DFT results

With HSE06, we obtain for Sn-vacancy-assisted migration of Sn-site Ti in rutile SnO2 (charge state -4) a migration energy (Em) parallel to [0 0 1] of 3.27 eV and a maximum E_saddle among steps that move the dopant of 2.40 eV. With r²SCAN with HSE06 band edges, we obtain for a vacancy on the O sublattice (V_O) in Al2MoO6 (P4_2/mnm, tetragonal) (Wyckoff 8j, (x, y, z) = (0.3, 0.3, 0.33), defect E_f minimized over growth conditions) (remark: further charges may be stable) a formation energy in the +2 charge state with the Fermi level at the valence band maximum of -2.55 eV and a formation energy in the +1 charge state with the Fermi level at the valence band maximum of -0.78 eV. With HSE06, we obtain for the (010) BaDy2NiO5 surface (Immm, orthorhombic) (2 O termination above BaDy2NiO, from the bulk band edges) (remark: 4f levels left out) an E_vac − E_CBM of 2.5 eV. With HSE06, we obtain for the (110) Ga4SbAs3 surface (P-43m, cubic) (Ga2SbAs termination above Ga2As2, from the bulk band edges) an ionization energy of 5.1 eV. Calculations on the (102) surface of SrAu3Ga4 (P4/mmm) (ending in Ga over AuGa) with r²SCAN yield a work function φ of 3.9 eV. Calculations on the (011) DyAgSe2 surface (P2_12_12_1, orthorhombic) (Ag termination above Se, from the bulk band edges) with r²SCAN (remark: 4f levels left out) yield an E_vac − E_CBM of 3.9 eV. Calculations on a Co atom occupying a Sn lattice site (Co_Sn) in Ca5Sn2As6 (Pbam, orthorhombic) with HSE06 yield a charge-state transition level (0/−) referenced to the VBM of 0.13 eV, a charge-state transition level (0/−) under the CBM of 0.67 eV, a charge-state transition level (−/2−) referenced to the VBM of 0.18 eV and a charge-state transition level (−/2−) under the CBM of 0.62 eV. With HSE06, we obtain for a vacancy on the O sublattice (V_O) in θ-Al2O3 a charge-state transition level (2+/0) referenced to the VBM of 3.30 eV, a charge-state transition level (2+/0) under the CBM of 3.26 eV, a charge-state transition level (0/−) referenced to the VBM of 6.51 eV and a charge-state transition level (0/−) under the CBM of 0.06 eV. With HSE06, we obtain for interstitial Cu (Cu_i) diffusion in zircon-type HfSiO4 (charge state +2, unpaired electrons: 1) a migration energy (Em) parallel to [0 0 1] of 0.33 eV. Calculations on the (10-11) AgCSO3F3 surface (R-3, rhombohedral) (F termination above O (out of AgO), F, C (out of CF), S, O, F (out of CF), O, Ag (out of AgO) and F, from the bulk band edges) with r²SCAN+rVV10 yield an ionization energy of 8.3 eV. Calculations on the (10-10) HoV6Sn6 surface (P6/mmm, hexagonal) (HoV2Sn2 termination above 2 Sn) with r²SCAN yield a work function φ of 3.9 eV. Calculations on the (001) V5Mo2 surface (C2/m, monoclinic) (V termination above V and V) with r²SCAN yield a work function φ of 3.6 eV.